Calculated properties

AM05 run on Ba6Ge25 (P4132) finished: formation energy = -0.3 eV per atom